First-principles data

DFT-r2SCAN run on trigonal EuH2B2O3 (P31m) finished: average volume per atom = 8.9 Å3/atom
r²SCAN+rVV10 run on CsK(OH)2·4H2O (P4mm) finished: average volume per atom = 9.7 Å3/atom